With r²SCAN+SOC, we obtain for a neutral interstitial F atom in monoclinic Pb4SnS4Se (Cm, #8) (pure-element reservoirs, 30-atom supercell) (remark: doubtful: it includes the strain energy of another functional's geometry) an E_form of -2.2 eV.
Calculations on neutral antisite Pt on the Bi sublattice in trigonal Sc6PtBi2 (P31m, #157) (pure-element reservoirs, 27-atom supercell) with GGA-PBEsol yield an E_form of -0.4 eV.
With r2SCAN meta-GGA, we obtain for neutral antisite Nb on the Pt sublattice (next to 4 Nb and 8 Pt) in monoclinic NbPt5Cu2 (C2/m, #12) (pure-element reservoirs, 32-atom supercell) an E_form of -0.4 eV.
With GGA-PBEsol, we obtain for a neutral interstitial O atom in trigonal Ti9VSi6 (P312, #149) (pure-element reservoirs, 32-atom supercell) an E_form of -5.7 eV.
Calculations on neutral antisite Ga on the Al sublattice (site 3 of 3) in monoclinic GaAl3N4 (Cc, #9) (pure-element reservoirs, 32-atom supercell) with r²SCAN+D4 yield an E_form of 1.9 eV.
With SOGGA11, we obtain for a neutral native Sn interstitial in tetragonal Sr2PdNi3Sn4 (P-4m2, #115) (pure-element reservoirs, 30-atom supercell) (remark: doubtful: it includes the strain energy of another functional's geometry) an E_form of 2.7 eV.
Calculations on a neutral vacancy on the Pt sublattice (site 1 of 4) in tetragonal Fe2Pt9Zn (P4/mmm, #123) (pure-element reservoirs, 48-atom supercell) with SevenNet-0 (machine-learned potential) yield an E_form of 0.7 eV.
Calculations on a neutral Au-on-Ga antisite (site 3 of 3) in Y2Au3AgGa4 (P-4m2) (30-atom cell, from the pure elements) with PET-MAD-S 1.6 (machine-learned potential) yield an E_form of 0.9 eV.